Computed values

According to ωB97X-D3(BJ), gaseous BCl(OiPr)⁺ (singlet, cation of: chloro(isopropoxo)boron) has a B–Cl interatomic distance of 1.641 Å, a B–O interatomic distance of 1.222 Å and a θ(Cl–B–O) of 178 deg.
According to ωB97X-D3(BJ), gaseous BCl(NH2) (name: amidochloroboron) has a B–Cl interatomic distance of 1.752 Å, a B–N interatomic distance of 1.382 Å and a θ(Cl–B–N) of 124 deg.
At the ωB97X-D3(BJ) level, gaseous BCl(OH)⁺ (singlet, cation of: chloro(hydroxo)boron) shows a B–Cl interatomic distance of 1.622 Å, a B–O interatomic distance of 1.247 Å and a θ(Cl–B–O) of 176 deg.
According to ωB97X-D3(BJ), gaseous BClBr2 (name: dibromochloroborane) has a B–Cl interatomic distance of 1.733 Å, a distance between the central B atom and a coordinating Br atom of 1.896 Å, a bromine–boron–bromine angle of 120 deg and a θ(Br–B–Cl) of 120 deg.
At the ωB97X-D3(BJ) level, a ligand-exchange intermediate for BCl<sub>3</sub>(g) + AlI<sub>3</sub>(g) → BCl<sub>2</sub>I(g) + AlClI<sub>2</sub>(g) (singlet, with both the old and the new bonds) shows a boron–chlorine distance for the bond that the reaction cleaves of 1.96 Å, a MBO(B–Cl) for the bond broken during the reaction of 0.80, an aluminum–iodine distance for the bond that the reaction cleaves of 2.58 Å, a MBO(Al–I) for the bond broken during the reaction of 0.79, a B–I distance (bond formed in the reaction) of 2.35 Å and a bond order (Mayer) of the B–I bond formed on going from reactants to products of 0.78.
According to ωB97X-D3(BJ), the gas-phase abstraction reaction of BCl<sub>3</sub> with CH<sub>3</sub> to give BCl<sub>2</sub> and CH<sub>3</sub>Cl has a distance between the B and Cl atoms of the reacting bond in the first reactant of 1.74 Å, a B-Cl Mayer BO (reacting bond, reactant 1) of 1.33 and a B Hirshfeld charge (first reactant) of 0.16 e.
At the ωB97X-D3(BJ) level, the transition state for the gas-phase protolysis reaction BCl<sub>3</sub> + HN(CH<sub>3</sub>)<sub>2</sub> → BCl<sub>2</sub>N(CH<sub>3</sub>)<sub>2</sub> + HCl (singlet path) shows a breaking B–Cl bond length of 2.74 Å, a Mayer bond order (MBO) of the B–Cl bond being broken of 0.28, a breaking H–N bond length of 1.17 Å, a Mayer bond order (MBO) of the H–N bond being broken of 0.53, a forming B–N bond length of 1.51 Å and a B–N Mayer bond order (forming bond) of 0.99.
According to ωB97X-D3(BJ), the gas-phase insertion BCl3 + SiF2 → BCl2SiClF2 has a distance between the B and Cl atoms of the reacting bond in the first reactant of 1.74 Å, a B-Cl Mayer BO (reacting bond, reactant 1) of 1.33 and a B Hirshfeld charge (first reactant) of 0.16 e.